Computed values

[GGA-PBE] Ru in Fm-3m: mean density of states in a window of roughly ±0.2 eV centred on E_F = 1.116 states/eV per atom, average v_F = 6.652 10⁵ m/s